Calculated properties

| Compound | Space group | Functional | Remark | ΔH$_f$ [eV per atom] |
|---|---|---|---|---|
| HfPd$_2$Te$_3$Se$_3$ | P3m1, trigonal | WC | doubtful: it includes the strain energy of another functional's geometry | -0.53 |
| NbMo$_3$CN$_3$ | P3m1, trigonal | GGA-PBEsol | - | -0.62 |
| ZrTe (zirconium monotelluride) | P-6m2, hexagonal | GGA-PBEsol | - | -1.00 |
| Ta$_5$VPt$_2$ | P-4m2, tetragonal | GGA-PBEsol | - | -0.41 |
| Sc2NiC4 | Ibam | BLYP | doubtful: it includes the strain energy of another functional's geometry | -0.44 |
| AgVS$_2$ | P6$_3$/mmc, hexagonal | r²SCAN | - | -0.72 |
| MgHg5S3Te3 | P3m1 | MACE-MPA-0 (machine-learned potential) | - | -0.28 |
| MnCo2PdNi4 | P-4m2 | DFT-LDA | doubtful: it includes the strain energy of another functional's geometry | 0.07 |
| Zr$_8$Ir$_5$RhMn$_2$ | Cm, monoclinic | GGA-PBEsol | - | -0.60 |
| CoIn$_2$PbO$_6$ | R3, rhombohedral | r²SCAN | - | -1.45 |
| Sr$_2$Ca$_2$Sb$_2$S | I4/mmm, tetragonal | GGA-PBEsol | - | -1.37 |
| HfTiRuNi | P4mm, tetragonal | r²SCAN | - | -0.59 |
| Au2HPSe4 | P1 | MS-PBEl | doubtful: it includes the strain energy of another functional's geometry | 0.02 |
| MgSc$_2$SnO$_6$ | R3, rhombohedral | DFT-LDA | doubtful: it includes the strain energy of another functional's geometry | -3.15 |
| ScGe2BiS5 | R3m | r2SCAN+rVV10 | - | -0.82 |
| MgSnTe2 | P4/nmm | DFT-LDA | doubtful: it includes the strain energy of another functional's geometry | -0.56 |
| Cs2Li4MoO6 | P-3m1 | GGA-PBEsol | - | -1.86 |
| InAl$_5$P$_2$Sb$_4$ | Cm, monoclinic | GGA-PBEsol | - | -0.17 |
| InScBrI3 | P1 | optB88-vdW | doubtful: it includes the strain energy of another functional's geometry | -1.58 |
| CaIn2GeCl6 | R3 | AM05 | - | -1.34 |
| Mn$_3$Rh | P-4m2, tetragonal | GGA-PBEsol | - | -0.04 |
| RbCdCO$_3$F | P-6m2, hexagonal | r²SCAN | - | -1.90 |
| CoNiAs | P-62m | OFR2 | - | -0.15 |
| SnGeAs$_2$ | I-42d, tetragonal | r²SCAN | doubtful: it relaxed to a cell whose proportions differ from the given one's by over 8% | 0.16 |